DFT results

Si(111), with one H on each top Si atom, etch step (*Si)SiBr3 → *SiBr + SiBr2(g) (SiBr2 leaving), 1.15 nm² cell
functional: r2SCAN+rVV10
silicon-bromine distance in the transition-state geometry, for the bond that forms: 2.54 Å
interatomic Si-Br distance in the activated complex (bond cleaved by the reaction): 2.47 Å
Si···Si separation in the transition state, a bond that is broken: 2.75 Å
lower bound on the magnitude of the transition-state imaginary frequency: 109 cm^-1

α-quartz SiO2(0001) with 9.7 geminal silanols per nm², etch step (*O)SiF3 + HBr(g) → *OH + SiBrF3(g) (HBr breaking the last Si-O back bond; once the site has reacted with 1 HF), 1.44 nm² cell
functional: r2SCAN+rVV10
Si-Br distance at the transition state (a bond that the reaction forms): 2.70 Å
O-H distance at the transition state (a bond that the reaction forms): 1.01 Å
bromine–hydrogen separation in the transition state for the bond that breaks: 2.18 Å
silicon–oxygen separation in the transition state for the bond that breaks: 1.76 Å